At the r2SCAN ΔSCF on r2SCAN+rVV10 geometries level, a surface Mo atom (bonded to H, O and 10 Mo; 1.1 Å below the adsorbate-free surface's top heavy atom) beside intact adsorbed GeH4 on (110) surface of molybdenum with a 2×1 superstructure of oxygen in threefold hollows at half-monolayer coverage (coverage 0.89 per nm²) (remark: its lab check passed, but had no case like this; at best metastable, as a reacted form is lower) shows a Mo 3d5/2 binding energy (referenced to the Fermi level, calibrated to one measured line) of 228.05 eV, a molybdenum 3d5/2 core-electron binding energy shift (ΔCEBE) from the same level in the substrate of 0.15 eV, a Mo 3d5/2 CLS in the initial-state approximation, relative to the substrate peak of 0.29 eV and a final-state component of the Mo 3d5/2 CLS (referenced to the substrate line) of -0.14 eV.